First-principles data

Formula & Space group & Case & Theory & Remark & Result \\
\hline
MoIn4Ni8Te8 & P63/mmc & - & r2SCAN+rVV10 & - & cell volume per atom 20 Å³ per atom \\
ZnGa2GeP4 & I-42m & (110) surface & r²SCAN & - & specific surface energy 0.9 J m⁻² \\
YCa3S4 & Pmmm & - & r²SCAN & - & cell volume per atom 22 Å³ per atom \\
CoTiSi & Pnma & (112) surface & r²SCAN & - & specific surface energy 2.4 J m⁻² \\
BiAsS4 & P21 & (011) surface & r2SCAN+rVV10 & - & specific surface energy 0.2 J m⁻² \\
Ga4Ni & I4/mmm & - & r²SCAN & - & volumetric mass density 6.71 g/cm³; decomposition energy ΔEd (compound minus competing phases) 77 meV atom⁻¹; cohesive energy Ec 3.35 eV per atom; DOS(EF) 0.40 per eV per atom \\
CaHgSe2 & Pnnm & - & r²SCAN & - & bulk modulus K 33 GPa \\
BiAg2Cl2F3 & P-1 & - & HSE & - & calculated band-gap energy 3.3 eV \\
BiScSnO6 & P2/c & - & r2SCAN+rVV10 & - & cell volume per atom 12 Å³ per atom \\
Hg2In8SnSe3S13 & R3m & - & r²SCAN & - & cell volume per atom 24 Å³ per atom \\
MoEu2O6 & C2/c & - & r²SCAN & - & volumetric mass density 6.85 g/cm³; decomposition energy ΔEd (compound minus competing phases) -57 meV atom⁻¹; cohesive energy Ec 5.84 eV per atom \\
SnMg2SiN4 & Pc & (010) surface & r2SCAN+rVV10 & - & valence band maximum below the vacuum level 4.6 eV \\
rammelsbergite (NiAs2) & - & (101) surface & r²SCAN & on (101), S next to Ni, H to As & dissociation barrier of adsorbed H2S (r2SCAN) 0.30 eV; kinetic barrier to dissociative adsorption of H2S gas with the r2SCAN meta-GGA 0.17 eV; r2SCAN energy of H2S fragments coadsorbed on neighboring sites -0.02 eV; r2SCAN transition-state energy for H2S dissociation 0.17 eV \\
VRhO4 & P21 & - & r2SCANh & - & magnetic moment 0.0 Bohr magnetons per atom \\
ZnMg3O4 & Pm-3m & - & r²SCAN & - & modulus of elasticity in shear 119 GPa; elastic modulus 290 GPa \\
Al8In10ZnSiP20 & P1 & - & HSE & - & calculated band-gap energy 2.3 eV \\